Computed values

| Formula | Symmetry | Functional | Result | measured |
|---|---|---|---|---|
| LuBiO2Cl2 | P4mm | DFT-r2SCAN | V/N 17.4 Å³/atom | - |
| La$_{2}$Co$_{5}$C$_{3}$ | #127 | DFT-r2SCAN | formation energy from the elements -0.10 eV atom⁻¹ | - |
| diamond cubic elemental silicon | #227 | LAK | D$_{calc}$ 2.28 g/cc; energy above the convex hull of competing phases 0 meV per atom | density = 2.328 g/cm³ (cubic, 300 K) |
| Li$_{2}$ZnSiO$_{4}$ (lithium zinc orthosilicate) | #36 | DFT-HSE06 | calculated band gap 5.82 eV | - |
| CsNaZrF$_{6}$ | #216 | DFT-r2SCAN | V/N 18.8 Å³/atom | - |
| Ge$_{5}$Sb$_{2}$Te$_{5}$ | #6 | r²SCAN+D4 | V/N 28.4 Å³/atom | - |
| Mn$_{2}$Ni$_{2}$Ga | #139 | r²SCAN+rVV10 | magnetization M 0.00 μB/atom | - |
| CsCo$_{2}$Cl$_{5}$ | #157 | r²SCAN+U+rVV10 fit to orders, Monte Carlo | T_N from exchange constants fitted to spin-configuration energies 24 K | - |
| CaCO$_{2}$(SO$_{4}$) | #5 | DFT-HSE06 | V/N 15.5 Å³/atom | - |
| Sr$_{2}$AuIn$_{7}$ | #99 | DFT-r2SCAN | V/N 27.6 Å³/atom | - |
| CrV$_{2}$O$_{6}$ | #7 | r²SCAN+U | D$_{calc}$ 4.64 g/cc | - |
| Li$_{6}$Mn$_{2}$O$_{5}$ | #71 | DFT-r2SCAN | largest atom-resolved magnetic moment 3.91 μB; saturation magnetisation μ_0M_s 0.00 T; energy advantage of parallel spin alignment over the best alternative arrangement -181 meV per magnetic atom | - |